Computed values

We ran B3PW91 on CdInAsS in R3m (+1.5% uniaxial strain along [0001]) and found that its calculated E_g^dir is 0.980 eV.

When SrCaLi2P2 in P-3m1 is calculated with PBEsol, the bulk elastic modulus is 50 GPa.

We ran HSE06 on ordered ZrS1.5Te0.5 in P3m1 (under biaxial strain of -0.5% in the (0001) plane) and found that its DOS near E_F (about ±0.2 eV) is 0.159 states/eV per atom.

We ran LDA on KMgCuS2 in P2/c (at 1.5 GPa) and found that its calculated band gap is 2.31 eV.

We ran SOGGA on Sc2RuPt in P4/mmm (+3% biaxial strain in the (100) plane) and found that its calculated band gap is 0.00 eV.

We ran Hartree-Fock on Tl2Al2SeTe3 in P3m1 and found that its calculated E_g^dir is 4.759 eV.

When TiNiCuAl in F-43m is calculated with LDA, the DOS near E_F (about ±0.2 eV) is 0.496 states/eV per atom and the avg. Fermi velocity v_F is 3.226 10⁵ m/s.

When CsLuSeTe in R3m is calculated with PBEsol, the enthalpy of formation is -1.49 eV/atom.